With r2SCAN ΔSCF on r2SCAN+rVV10 geometries, we obtain for an O atom (in C10H24N3O3W; bonded to H and O; accepting 2 H bonds from O, donating an H bond to O) of the adsorbed product of the step O-W(NtBu)2(NMe2)* + O3 → O-W(NtBu)2(NMeCH2-OOOH)* (earlier: W(NtBu)2(NMe2)2 binds at O-H and loses NMe2 as HNMe2) on OH-terminated α-cristobalite SiO2(101) bearing 4.9 single Si–OH groups per square nanometer (coverage 0.61 per nm²) (remark: its lab check passed, but had no case like this; the product may have lower forms) an initial-state contribution to the O 1s core-level shift relative to the substrate peak of 1.87 eV.